BiAsO4 (I41/a) by DFT-r2SCAN → hole mass (harmonic mean over directions) 1.071 m_e
cubic Nb-Al-Mo compound Nb2AlMo (Fm-3m) by SevenNet-l3i5 (machine-learned potential) → shear modulus (Hill average) 12.55 GPa, Young's modulus (Hill average) 36.83 GPa, elastic constant C11 204.5 GPa, elastic constant C12 182.9 GPa, elastic constant C44 13.83 GPa, Poisson's ratio (Hill average) 0.468
ordered GeS1.5Se0.5, 2D sheet, using the Sn2S3Se cell parameters by DFT-r2SCAN → hole mass (harmonic mean over directions) 0.346 m_e
cubic sodium molybdenum indium fluoride (NaMoIn2F6) (Fm-3m) by sX-LDA → net moment 0.30 μB per atom
CsY5S8 (C2/m) by DFT-PBEsol → computed smallest direct gap 2.142 eV
rhombohedral ScSbSeTe2 (R3m) by optB88-vdW → computed band gap 0.54 eV
hexagonal manganese nickel germanide (Mn2Ni3Ge) (P6_3/mmc) by HSE12s → net moment 1.96 μB per atom
tetragonal Sr2CoSbO6 (I4/m) by DFT-PBEsol (remark: not the ground state) → volume 12.1 Å³ per atom
monoclinic Cs6H4ClF (C2/m) by DFT-r2SCAN → computed smallest direct gap 3.280 eV
Co3Cu3Al2 (Amm2) by DFT-r2SCAN → net moment 0.54 μB per atom
hexagonal Mn3Ge (P63/mmc), +1.5% uniaxial strain along [0001] by LDA+SOC → density of states within about 0.2 eV of the Fermi level 1.575 states/eV per atom, largest spin moment on one atom 2.011 μB, largest orbital moment on one atom, in size 0.028 μB [measured: unstrained Mn3Ge (D0_19, P63/mmc): ordered moment = 2.4 μB (for Mn, 77 K, composition Mn3.4Ge)]
orthorhombic CH4N2O (Pnma), at a pressure of 2 GPa by rVV10 (remark: doubtful: two programs disagree under rVV10) → computed smallest direct gap 4.962 eV